First-principles data

hexagonal Sc3IrGa2Al3 (P-62m); PET-OMat-S (machine-learned potential); formation enthalpy -0.8 eV per atom
hexagonal BaCaOTe (P6_3mc); LC-ωPBE; computed minimum direct band gap 7.611 eV; Hill shear modulus 17.19 GPa; E_VRH 45.16 GPa; elastic modulus C11 57.06 GPa; elastic modulus C12 30.81 GPa; elastic modulus C13 31.59 GPa
orthorhombic AgNi3Al4 (Cmmm); PBEsol; bulk elastic modulus 155 GPa
rhombohedral In3GaS3Se3 (R3), -3% isotropic strain within the (0001) plane; LDA; computed VBM–CBM gap 0.0 eV
orthorhombic V5Al (Cmmm), pressure: 20 GPa; LDA; average DOS within approximately ±0.2 eV of the Fermi level 0.932 states/eV per atom
tetragonal Rb2CdCl2Br2 (I4/mmm); r2SCAN; formation enthalpy -1.8 eV per atom
orthorhombic Li2SiSSe2 (Imm2); HSE06 (remark: doubtful: two programs disagree under PBEsol); lattice parameter c 5.847 Å
orthorhombic Ni3Au3Pd2 (C222); vdW-DF-cx (remark: doubtful: it includes the strain energy of another functional's geometry); enthalpy of mixing ΔH_mix from the I4/mmm end members Ni3Pd and Au3Pd 105.7 meV per atom
In4AsP3 (Pm-3m); PET-OMat-S (machine-learned potential); average volume per atom 22 Å^3/atom
monoclinic Mg6Ga3Si2Ge (C2), -2.4% isotropic strain within the (001) plane; r2SCAN; average volume per atom 19 Å^3/atom
trigonal MgZnSe2 (P3m1), [0001] axis strained uniaxially by -2%; HSE06; computed VBM–CBM gap 2.7 eV
tetragonal Ag2Cu (P4/nmm); HSE06; computed VBM–CBM gap 0.0 eV